First-principles data

[GGA-PBEsol] CsHSe, (100) film, ~10 Å thick, indexed on the ordered crystal's axes, outermost Cs replaced by Na: out-of-plane distance between the outermost atoms = 6.218 Å, minimum distance d_min from a substitution site to any atom in the rest of the slab = 2.823 Å
[HSE] WMo3Se4Te4, neutral molybdenum antisite on the selenium site (MoSe) (site 3 of 4) in a sheet, 72-atom host supercell: out-of-plane distance between the outermost atoms = 3.692 Å, mean radial shift ⟨Δr⟩ of the defect's first neighbours (negative if inward) = 0.030 Å, displacement d_max of the most displaced host atom = 0.145 Å
[r²SCAN] MnPt3O8, neutral vacant oxygen site (VO) (next to 3 Pt) in a sheet, 36-atom host supercell (remark: not the ground state): out-of-plane distance between the outermost atoms = 1.998 Å, mean radial shift ⟨Δr⟩ of the defect's first neighbours (negative if inward) = -0.067 Å, displacement d_max of the most displaced host atom = 0.125 Å
[r²SCAN] Te2As2Se, neutral arsenic antisite on the selenium site (AsSe) in a sheet, 60-atom host supercell: out-of-plane distance between the outermost atoms = 6.588 Å, mean radial shift ⟨Δr⟩ of the defect's first neighbours (negative if inward) = -0.087 Å, displacement d_max of the most displaced host atom = 0.089 Å
[GGA-PBEsol] MnAsSe4, Ti substituting for Mn in a sheet, 16.7% Ti: out-of-plane distance between the outermost atoms = 3.094 Å, doped-site bond distance d_avg, averaged over the 6 nearest neighbours = 2.538 Å, relative change in area per atom = 0.179 %
[HSE] Ga6Te4SeS, neutral sulfur antisite on the tellurium site (STe) (site 4 of 4) in a sheet, 60-atom host supercell: out-of-plane distance between the outermost atoms = 5.605 Å, mean radial shift ⟨Δr⟩ of the defect's first neighbours (negative if inward) = -0.061 Å, displacement d_max of the most displaced host atom = 0.150 Å
[r²SCAN] VCdI4, neutral vanadium antisite on the iodine site (next to 1 Cd and 2 V) in a sheet, 36-atom host supercell (remark: doubtful: the run may have ended in a false, metastable or unconverged electronic or spin state): out-of-plane distance between the outermost atoms = 3.595 Å, mean radial shift ⟨Δr⟩ of the defect's first neighbours (negative if inward) = -0.442 Å, displacement d_max of the most displaced host atom = 1.410 Å
[r²SCAN] V2Te3, bismuth-on-tellurium substitution (Bi_Te) (site 1 of 3) in a sheet, doped with 5.56% bismuth: out-of-plane distance between the outermost atoms = 4.751 Å, doped-site bond distance d_avg, averaged over the 3 nearest neighbours = 2.845 Å, relative change in area per atom = -0.848 %
[HSE06+D3] CaHI [P4/nmm], sheet, 2 layers thick: out-of-plane distance between the outermost atoms = 14.67 Å, mean interlayer distance = 9.045 Å
[GGA-PBEsol] TaPtS2Se2, chlorine-on-selenium substitution (ClSe) (next to 2 Pt and 1 Ta) in a sheet, doped with 12.5% chlorine: out-of-plane distance between the outermost atoms = 3.774 Å, doped-site bond distance d_avg, averaged over the 3 nearest neighbours = 2.912 Å, relative change in area per atom = 0.507 %
[r²SCAN] HfSTe, bromine-on-sulfur substitution (BrS) in a sheet, doped with 12.5% bromine: out-of-plane distance between the outermost atoms = 3.662 Å, doped-site bond distance d_avg, averaged over the 3 nearest neighbours = 2.824 Å, relative change in area per atom = -0.060 %
[r²SCAN] SnZnSeTe, neutral vacant selenium site (VSe) in a sheet, 36-atom host supercell: out-of-plane distance between the outermost atoms = 5.386 Å, mean radial shift ⟨Δr⟩ of the defect's first neighbours (negative if inward) = 0.953 Å, displacement d_max of the most displaced host atom = 0.997 Å